DFT results

DFT-PBEsol predicts that the (001) surface of ZrGeO4 (I41/a) (5.3 Å film) has a mean distance to the closest neighbouring atom of 1.834 Å, a film thickness t from the outermost nuclear positions of 4.368 Å and a minimum interatomic distance of 1.785 Å.
DFT-PBE predicts that a (0001)-oriented 4H-Ag surface (film thickness 12.1 Å) has a mean distance to the closest neighbouring atom of 2.917 Å, a film thickness t from the outermost nuclear positions of 9.655 Å and a minimum interatomic distance of 2.917 Å.
DFT-PBEsol predicts that a (11-20)-oriented rhombohedral Bi surface (film thickness 9.1 Å) has a mean distance to the closest neighbouring atom of 3.027 Å, a film thickness t from the outermost nuclear positions of 6.563 Å and a minimum interatomic distance of 3.023 Å.
DFT-PBEsol predicts that a (100) thin film of TaWO4 (~10 Å thick ({110} of the parent tetragonal lattice), outermost O replaced by S) has a mean distance to the closest neighbouring atom of 2.043 Å, a thickness excluding van der Waals radii of 11.23 Å and a separation between a replacement atom and the closest atom in the rest of the thin film of 2.442 Å.
DFT-PBEsol gives a (11-20)-oriented CuPt-ordered InAs0.5Sb0.5 surface (film thickness 6.7 Å) a mean distance to the closest neighbouring atom of 2.682 Å, a film thickness t from the outermost nuclear positions of 5.195 Å and a minimum interatomic distance of 2.615 Å.
DFT-PBEsol predicts that a (001)-oriented Ni3Al4 surface (C2/m) (film thickness 13.6 Å) has a mean distance to the closest neighbouring atom of 2.381 Å, a film thickness t from the outermost nuclear positions of 11.96 Å and a minimum interatomic distance of 2.334 Å.
DFT-PBE predicts that a (11-20)-oriented AgCuCl2 surface (P3m1) (film thickness 5.9 Å) has a mean distance to the closest neighbouring atom of 2.333 Å, a film thickness t from the outermost nuclear positions of 4.495 Å and a minimum interatomic distance of 2.248 Å.
DFT-PBEsol gives a (001) thin film of Au2Al (≈9 Å thick, Au → Hg substitution at the outermost Au sites) a mean distance to the closest neighbouring atom of 2.800 Å, a thickness excluding van der Waals radii of 8.333 Å and a separation between a replacement atom and the closest atom in the rest of the thin film of 3.111 Å.
DFT-PBE predicts that a (110)-oriented CuAu-type NiPt surface (film thickness 5.8 Å) has a mean distance to the closest neighbouring atom of 2.599 Å, a film thickness t from the outermost nuclear positions of 3.774 Å and a minimum interatomic distance of 2.581 Å.
DFT-PBE gives the (11-20) surface of Cu2AlGaO4 (P-3m1) (4.4 Å film) a mean distance to the closest neighbouring atom of 1.832 Å, a film thickness t from the outermost nuclear positions of 3.121 Å and a minimum interatomic distance of 1.768 Å.
DFT-PBEsol gives a (11-20)-oriented WC-type TaN surface (film thickness 7.3 Å) a mean distance to the closest neighbouring atom of 2.132 Å, a film thickness t from the outermost nuclear positions of 5.668 Å and a minimum interatomic distance of 2.047 Å.
DFT-PBE predicts that a (110)-oriented HfZrCN surface (P4/mmm) (film thickness 6.9 Å) has a mean distance to the closest neighbouring atom of 2.252 Å, a film thickness t from the outermost nuclear positions of 4.788 Å and a minimum interatomic distance of 2.181 Å.
DFT-PBEsol predicts that a (11-20)-oriented ZnSiN2 surface (R-3m) (film thickness 4.2 Å) has a mean distance to the closest neighbouring atom of 1.924 Å, a film thickness t from the outermost nuclear positions of 2.996 Å and a minimum interatomic distance of 1.835 Å.
DFT-PBE predicts that a (001)-oriented AuInSn surface (C2/m) (film thickness 17.4 Å) has a mean distance to the closest neighbouring atom of 2.869 Å, a film thickness t from the outermost nuclear positions of 14.56 Å and a minimum interatomic distance of 2.819 Å.
r2SCAN+D3(BJ) predicts that an isolated sheet of SiS2 (P4_2/nmc) (3L) has a mean distance to the closest neighbouring atom of 2.145 Å, a thickness excluding van der Waals radii of 13.77 Å and a mean interlayer spacing ⟨d⟩ of 5.547 Å.
DFT-PBE gives the (10-10) surface of wurtzite AlP (P63mc) (10.1 Å film) a mean distance to the closest neighbouring atom of 2.337 Å, a film thickness t from the outermost nuclear positions of 8.271 Å and a minimum interatomic distance of 2.266 Å.
DFT-PBE predicts that a (110) thin film of InP (≈13 Å thick, P → Sb substitution at the outermost P sites) has a mean distance to the closest neighbouring atom of 2.591 Å, a thickness excluding van der Waals radii of 11.81 Å and a separation between a replacement atom and the closest atom in the rest of the thin film of 2.769 Å.
DFT-PBEsol gives a (11-20) thin film of SrGaAl (≈11 Å thick, Al → Sn substitution at the outermost Al sites) a mean distance to the closest neighbouring atom of 2.810 Å, a thickness excluding van der Waals radii of 9.251 Å and a separation between a replacement atom and the closest atom in the rest of the thin film of 2.597 Å.
DFT-PBEsol predicts that the (111) surface of Pd (Fm-3m) (15.7 Å film) has a mean distance to the closest neighbouring atom of 2.741 Å, a film thickness t from the outermost nuclear positions of 13.43 Å and a minimum interatomic distance of 2.739 Å.
DFT-PBE predicts that the (010) surface of In3GaN4 (Cm) (8.7 Å film) has a mean distance to the closest neighbouring atom of 2.037 Å, a film thickness t from the outermost nuclear positions of 7.349 Å and a minimum interatomic distance of 1.873 Å.
DFT-PBEsol predicts that a (110) thin film of InSb (≈9 Å thick, Sb → As substitution at the outermost Sb sites) has a mean distance to the closest neighbouring atom of 2.698 Å, a thickness excluding van der Waals radii of 7.071 Å and a separation between a replacement atom and the closest atom in the rest of the thin film of 2.646 Å.
DFT-r2SCAN predicts that the (100) surface of γ-P3N5 (Imm2) (5.2 Å film) has a mean distance to the closest neighbouring atom of 1.563 Å, a film thickness t from the outermost nuclear positions of 5.329 Å and a minimum interatomic distance of 1.528 Å.
DFT-PBEsol gives a (11-20)-oriented Si5CGe4 surface (R3m) (film thickness 7.5 Å) a mean distance to the closest neighbouring atom of 2.227 Å, a film thickness t from the outermost nuclear positions of 6.996 Å and a minimum interatomic distance of 1.802 Å.
DFT-PBE gives a (001)-oriented baddeleyite-type TiO2 surface (film thickness 5.0 Å) a mean distance to the closest neighbouring atom of 1.817 Å, a film thickness t from the outermost nuclear positions of 4.217 Å and a minimum interatomic distance of 1.784 Å.
DFT-PBE predicts that a (110)-oriented WPt surface (P4/mmm) (film thickness 11.6 Å) has a mean distance to the closest neighbouring atom of 2.662 Å, a film thickness t from the outermost nuclear positions of 9.604 Å and a minimum interatomic distance of 2.590 Å.
DFT (LDA) gives a (100)-oriented ordered Hf0.5Ti0.5O2 surface (P-42_1m) (film thickness 9.3 Å) a mean distance to the closest neighbouring atom of 1.880 Å, a film thickness t from the outermost nuclear positions of 9.016 Å and a minimum interatomic distance of 1.801 Å.
rev-vdW-DF2 gives a sheet of BP (P63/mmc) (2 layers) a mean distance to the closest neighbouring atom of 1.854 Å, a thickness excluding van der Waals radii of 3.603 Å and a mean interlayer spacing ⟨d⟩ of 3.600 Å.
DFT-PBEsol predicts that a (0001)-oriented Ni3Sn surface (P6_3/mmc) (film thickness 8.4 Å) has a mean distance to the closest neighbouring atom of 2.512 Å, a film thickness t from the outermost nuclear positions of 6.629 Å and a minimum interatomic distance of 2.482 Å.
DFT-PBE gives a (110)-oriented B3 AlAs surface (film thickness 8.1 Å) a mean distance to the closest neighbouring atom of 2.456 Å, a film thickness t from the outermost nuclear positions of 6.565 Å and a minimum interatomic distance of 2.446 Å.
DFT-r2SCAN predicts that the (10-10) surface of η-MgZn2 (P63/mmc) (13.4 Å film) has a mean distance to the closest neighbouring atom of 2.685 Å, a film thickness t from the outermost nuclear positions of 12.27 Å and a minimum interatomic distance of 2.463 Å.
PBE+D3(BJ) gives an isolated sheet of NbWSe4 (C2/m) (2L) a mean distance to the closest neighbouring atom of 2.546 Å, a thickness excluding van der Waals radii of 9.774 Å and a mean interlayer spacing ⟨d⟩ of 6.323 Å.
rev-vdW-DF2 gives an isolated sheet of PbTiTe3 (R3m) (1-layer slab) a mean distance to the closest neighbouring atom of 2.877 Å, a thickness excluding van der Waals radii of 8.136 Å and a unit cell dimension a of 3.954 Å.